Simulation summary

1. monoclinic ordered Cd0.8Zn0.2S0.4Te0.6 (Cm): GLLB-SC calculated largest spacing between adjacent energy levels near the Fermi level 0.646 eV, calculated gap between the highest occupied and lowest unoccupied levels 0.646 eV